{"formula": "chalcopyrite zinc tin phosphide", "sg": "I-42d", "case": "Br on the P site, 12.5% Br doping", "xc": "DD-r2SCANH", "calculated largest gap near E_F [eV]": 0.782, "calculated ε(lowest unoccupied) − ε(highest occupied) [eV]": 0.782, "experimental value": "undoped ZnSnP2 (I-42d): band gap 1.62 eV"}
{"formula": "hexagonal Ba2Pt3Zn6", "sg": "P-62m", "case": "(10-10) surface, 13.5-Å-thick slab", "xc": "r2SCAN+SOC", "calculated bandgap energy [eV]": 0.00}
{"formula": "rhombohedral Ba3SrPt3", "sg": "R-3", "xc": "r²SCAN", "DOS near E_F (about ±0.4 eV) [states/eV per atom]": 0.490}
{"formula": "tetragonal Ba2CoGe2O7", "sg": "P-421m", "case": "neutral H interstitial, 24-atom supercell, elemental reference states", "xc": "GGA-PBEsol", "defect formation energy [eV]": 0.78}
{"formula": "tetragonal AgCuSn", "sg": "I4/mmm", "case": "(1 0 0) surface, 8.2-Å-thick slab", "xc": "BEEF-vdW", "vacuum work function [eV]": 4.50}
{"formula": "trigonal Sn3Pt2S10", "sg": "P-3m1", "case": "neutral Sn self-interstitial, 45-atom simulation cell", "xc": "HSE06+D3(BJ)", "calculated largest gap near E_F [eV]": 0.327, "calculated ε(lowest unoccupied) − ε(highest occupied) [eV]": 0.000}
{"formula": "Ca2Pd3Sn2", "sg": "R3m", "xc": "r²SCAN", "unit-cell parameter a [Å]": 4.728, "c-axis length [Å]": 23.16}
{"formula": "tetragonal Ba2IrCuO6", "sg": "I4/m", "case": "neutral H interstitial, 30-atom supercell, elemental reference states", "xc": "r²SCAN", "remark": "not the ground state", "defect formation energy [eV]": -0.87}